DFT results

We ran r2SCAN+rVV10 on bilayer MoSSe at the midpoint between AbA/BcB and AbA/CaC stacking (bottom layer S-Mo-Se, top layer Se-Mo-S, read upward) (1 GPa out-of-plane compression, bottom-to-top site notation, anions capitalized) (remark: not checked against measurements) and found that its energy (enthalpy) relative to AbA BcB stacking is 18.86 meV per unit cell and its interlayer spacing between the facing atomic planes is 3.280 Å.